DFT results

Formula; Symmetry; Method; Result
ordered Cd0.4Hg0.6Te; R3m; PET-MAD-S 1.6+D3(BJ) (machine-learned potential); "G_H 9.19 GPa; Young's modulus (Voigt–Reuss–Hill average) 25.65 GPa; elastic constant C11 58.75 GPa; elastic constant C12 34.16 GPa; elastic constant C13 29.39 GPa; elastic constant C33 64.70 GPa"
MnAl2Pd9; P-3m1; MACE-MPA-0 (machine-learned potential); "G_H 53.35 GPa; Young's modulus (Voigt–Reuss–Hill average) 142.8 GPa; maximum zone-centre vibrational frequency of the computational cell 218.8 1/cm; Poisson's ratio from the Hill-averaged bulk and shear moduli 0.339; longitudinal sound velocity v_l (polycrystalline) 4.736 km s⁻¹; transverse elastic wave velocity in the polycrystal 2.338 km s⁻¹"
Y3InO6; R3; MACE-MPA-0 (machine-learned potential); "G_H 56.96 GPa; Young's modulus (Voigt–Reuss–Hill average) 150.4 GPa; maximum zone-centre vibrational frequency of the computational cell 558.8 1/cm; mixing enthalpy with respect to R-3c In2O3 and R-3c Y2O3 11.61 meV per atom; Poisson's ratio from the Hill-averaged bulk and shear moduli 0.321; longitudinal sound velocity v_l (polycrystalline) 6.294 km s⁻¹"
Cd2Hg2SeS3; C2; Stillinger-Weber (force field); "G_H 30.01 GPa; Young's modulus (Voigt–Reuss–Hill average) 77.41 GPa; maximum zone-centre vibrational frequency of the computational cell 361.4 1/cm; mixing enthalpy with respect to I-42d CdHgSe2 and I-42d CdHgS2 2.628 meV per atom; Poisson's ratio from the Hill-averaged bulk and shear moduli 0.290; longitudinal sound velocity v_l (polycrystalline) 3.957 km s⁻¹"
La2OTeS; Ima2; MACE-MPA-0 (machine-learned potential); "G_H 16.90 GPa; Young's modulus (Voigt–Reuss–Hill average) 46.61 GPa; maximum zone-centre vibrational frequency of the computational cell 413.7 1/cm; mixing enthalpy with respect to Ibam La2OS2 and Ibam La2OTe2 57.64 meV per atom; Poisson's ratio from the Hill-averaged bulk and shear moduli 0.379; longitudinal sound velocity v_l (polycrystalline) 3.825 km s⁻¹"
Ga2Al2BiSb3; C2; PBEsol; "G_H 28.18 GPa; Young's modulus (Voigt–Reuss–Hill average) 71.19 GPa; maximum zone-centre vibrational frequency of the computational cell 308.6 1/cm; mixing enthalpy with respect to I-42d GaAlBi2 and I-42d GaAlSb2 3.525 meV per atom; Poisson's ratio from the Hill-averaged bulk and shear moduli 0.263; longitudinal sound velocity v_l (polycrystalline) 4.033 km s⁻¹"
HfV2N; P4/nmm; PET-OMat-S (machine-learned potential); "G_H 81.47 GPa; Young's modulus (Voigt–Reuss–Hill average) 215.3 GPa; elastic constant C11 332.6 GPa; elastic constant C12 157.0 GPa; elastic constant C13 128.1 GPa; elastic constant C33 319.4 GPa"
LaPtBN; P4/nmm; MACE-MPA-0 (machine-learned potential); "G_H 64.41 GPa; Young's modulus (Voigt–Reuss–Hill average) 167.7 GPa; elastic constant C11 206.6 GPa; elastic constant C12 106.6 GPa; elastic constant C13 91.61 GPa; elastic constant C33 281.2 GPa"
MgZnIn4O8; F-43m; PET-OMAD-S (machine-learned potential); "G_H 49.32 GPa; Young's modulus (Voigt–Reuss–Hill average) 132.4 GPa; elastic constant C11 188.2 GPa; elastic constant C12 116.0 GPa; elastic constant C44 60.78 GPa; Poisson's ratio from the Hill-averaged bulk and shear moduli 0.342"
Ba2SnPbO6; Fm-3m; PBEsol; "G_H 79.67 GPa; Young's modulus (Voigt–Reuss–Hill average) 198.4 GPa; maximum zone-centre vibrational frequency of the computational cell 706.9 1/cm; Poisson's ratio from the Hill-averaged bulk and shear moduli 0.245; longitudinal sound velocity v_l (polycrystalline) 5.503 km s⁻¹; transverse elastic wave velocity in the polycrystal 3.196 km s⁻¹"
Mn4TlAl; Cmmm; PET-OMat-S (machine-learned potential); "G_H 71.69 GPa; Young's modulus (Voigt–Reuss–Hill average) 187.8 GPa; Poisson's ratio from the Hill-averaged bulk and shear moduli 0.310; longitudinal sound velocity v_l (polycrystalline) 5.284 km s⁻¹; transverse elastic wave velocity in the polycrystal 2.772 km s⁻¹; elastic Debye temperature θ_D 388.8 K"
ordered NiGe0.5Si0.5; Pmc2_1; MACE-MPA-0 (machine-learned potential); "G_H 66.95 GPa; Young's modulus (Voigt–Reuss–Hill average) 174.5 GPa; Poisson's ratio from the Hill-averaged bulk and shear moduli 0.303; longitudinal sound velocity v_l (polycrystalline) 5.806 km s⁻¹; transverse elastic wave velocity in the polycrystal 3.084 km s⁻¹; elastic Debye temperature θ_D 437.9 K"